Calculated properties

formula & space group & case & theory & calculated gap between the highest occupied and lowest unoccupied levels [eV] \\
\hline
Hg3CdS4 & I-42m & - & SG4 & 0.000 \\
Sn2ZrHfS8 & C2/m & neutral Zr_{Sn}, 24-atom cell & AM05 & 0.116 \\